gaseous [CdH2]2; PBE0-D3(BJ); shortest Cd-H distance (centre to ligand): 1.672 Å; longest Cd-H distance (centre to ligand): 1.740 Å; intrinsic atomic orbital charge on the central Cd: 1.05 e; Bader charge on the central Cd: 0.67 e; distance between the two central atoms: 3.009 Å